1. MgSeO3·6H2O (R3, rhombohedral): r2SCAN+rVV10 gravimetric heat capacity at constant volume (298 K) 1.07 J/g·K
2. jimboite (Mn3(BO3)2): r2SCAN+U gravimetric heat capacity at constant volume (298 K) 0.659 J/g·K
3. SrHf4(AsO4)6 (R-3, rhombohedral): r2SCAN meta-GGA gravimetric heat capacity at constant volume (298 K) 0.389 J/g·K
4. In2SiTe (I-42d, tetragonal): r2SCAN+rVV10 gravimetric heat capacity at constant volume (298 K) 0.243 J/g·K
5. La2MnVO6 (P21/c, monoclinic): r2SCAN+U gravimetric heat capacity at constant volume (298 K) 0.429 J/g·K
6. K3B6O10Cl (R3m, rhombohedral): r2SCAN meta-GGA gravimetric heat capacity at constant volume (298 K) 0.765 J/g·K
7. K2PtSe2 (Immm, orthorhombic): r2SCAN+rVV10 gravimetric heat capacity at constant volume (298 K) 0.278 J/g·K
8. Ag4SiO4 (P42/n, tetragonal): r2SCAN meta-GGA gravimetric heat capacity at constant volume (298 K) 0.338 J/g·K
9. Ba3Al2N4 (C2/c): r2SCAN meta-GGA gravimetric heat capacity at constant volume (298 K) 0.344 J/g·K
10. Sc3O2F5 (Pnma, orthorhombic): r2SCAN meta-GGA gravimetric heat capacity at constant volume (298 K) 0.758 J/g·K
11. CdGaSbS (R3m, rhombohedral): r2SCAN+rVV10 gravimetric heat capacity at constant volume (298 K) 0.279 J/g·K
12. CoO2 (C2/m): r2SCAN+U+rVV10 gravimetric heat capacity at constant volume (298 K) 0.549 J/g·K
13. BaY2F8 (C2/m): r2SCAN meta-GGA gravimetric heat capacity at constant volume (298 K) 0.513 J/g·K
14. Ca6Sn2NH (Fm-3m): r2SCAN meta-GGA gravimetric heat capacity at constant volume (298 K) 0.441 J/g·K
15. MgMo2O2(PO4)2 (P-1, triclinic): r2SCAN+U gravimetric heat capacity at constant volume (298 K) 0.568 J/g·K
16. Li2CdSnS4 (Pmn21): r2SCAN meta-GGA gravimetric heat capacity at constant volume (298 K) 0.473 J/g·K
17. Sr2ZnSbN (P21/m, monoclinic): r2SCAN+rVV10 gravimetric heat capacity at constant volume (298 K) 0.306 J/g·K
18. MgMn2(PO4)2 (P-1, triclinic): r2SCAN+U gravimetric heat capacity at constant volume (298 K) 0.672 J/g·K
19. Ca2BiH (P4/nmm, tetragonal): r2SCAN meta-GGA gravimetric heat capacity at constant volume (298 K) 0.277 J/g·K
20. Sr2NbWN5 (Cmc21, orthorhombic): r2SCAN meta-GGA gravimetric heat capacity at constant volume (298 K) 0.328 J/g·K
21. BaGaPO (P3m1, trigonal): r2SCAN meta-GGA gravimetric heat capacity at constant volume (298 K) 0.348 J/g·K
22. TlCl (Cmcm): r2SCAN+rVV10 gravimetric heat capacity at constant volume (298 K) 0.205 J/g·K
23. CuAlTeS (Cc, monoclinic): r2SCAN meta-GGA gravimetric heat capacity at constant volume (298 K) 0.362 J/g·K
24. InSbO4 (Cmmm, orthorhombic): r2SCAN meta-GGA gravimetric heat capacity at constant volume (298 K) 0.371 J/g·K